polar orthorhombic (Pca21) ZrO2 with La on 3.12% of the cation sites and F on 1.56% of the anion sites, stress-free, one quasi-random Zr31LaO63F cell, single domain, axis 1 the long one and 3 along the polarization as counted from fluorite by r²SCAN (remark: not checked against measurements) => piezoelectric constant e33 -1.54 C/m², piezoelectric constant e31 -2.02 C/m², piezoelectric constant e32 -1.86 C/m², piezoelectric constant e15 -0.33 C/m², piezoelectric constant e24 0.74 C/m²
Sc-doped polar orthorhombic Hf0.5Zr0.5O2 (Pca2₁) with Sc on 12.5% of cation sites and charge-compensating vacancies on 3.12% of O sites, (111) film at -2% biaxial strain, one quasi-random Hf14Zr14Sc4O62 cell, single domain, axis 1 the long one and 3 along the polarization as counted from fluorite by r²SCAN+rVV10 (remark: not checked against measurements; the polar phase is strongly distorted; functionals disagree widely) => piezoelectric constant e33 -0.36 C/m²
wurtzite AlN with Y on 8.33% of the cation sites, with the dopants filling whole columns along c, stress-free, Al44Y4N48 cell, single domain by HSE (remark: not checked against measurements) => piezoelectric constant e33 1.57 C/m², piezoelectric constant e31 -0.63 C/m², piezoelectric constant e15 -0.38 C/m², piezoelectric constant e31,f of a clamped film -1.12 C/m²
(Zn, Ti)-codoped w-AlN with Zn on 8.33% and Ti on 8.33% of cation sites, stress-free, one quasi-random Al40Zn4Ti4N48 cell, single domain by HSE (remark: not checked against measurements) => piezoelectric constant e33 1.75 C/m², piezoelectric constant e31 -0.57 C/m², piezoelectric constant e15 -0.26 C/m², piezoelectric constant e31,f of a clamped film -1.19 C/m²